Computed values

crystal & symmetry & system & theory & density of states within about 0.2 eV of the Fermi level [states/eV per atom] & spin polarisation near the Fermi level [%] & largest spin moment on one atom [μB] \\
\hline
orthorhombic Al₂Co₃B₂ & Cmmm, no. 65 & (1 0 0) face, 4.4 Å thick film & vdW-DF-C09 & 0.926 & -21.46 & 1.150 \\